Calculated properties

At the DFT-PBEsol level, polar orthorhombic (Pca21) HfO2 with Y on 6.25% of the cation sites and Ta on 6.25% of the cation sites ((001) film at -2% biaxial strain, one quasi-random Hf28Y2Ta2O64 cell) (remark: not checked against measurements) shows a mean static permittivity (at fixed strain) of 21.4, a static permittivity normal to the film (at fixed strain) of 22.0, a mean optical permittivity of 5.18, a static permittivity along the long axis a (at fixed strain) of 19.1, a static permittivity along b (at fixed strain) of 23.0 and a static permittivity along the polar axis c (at fixed strain) of 22.0.

According to r²SCAN+rVV10, ZrO2:Mg (3.12 cat%) in the monoclinic P21/c phase with compensating V_O on 1.56% of sites (clamped to the polar phase's (001) plane at 0% biaxial strain, in its own lowest orientation, one quasi-random Zr31MgO63 cell) (remark: not checked against measurements) has a mean static permittivity (at fixed strain) of 19.3, a static permittivity normal to the film (at fixed strain, with its long axis along the film's normal and its twofold axis in the film's plane) of 16.3, a mean optical permittivity of 4.83, a lowest principal static permittivity (at fixed strain) of 16.0, a middle principal static permittivity (at fixed strain) of 20.7 and a highest principal static permittivity (at fixed strain) of 21.1.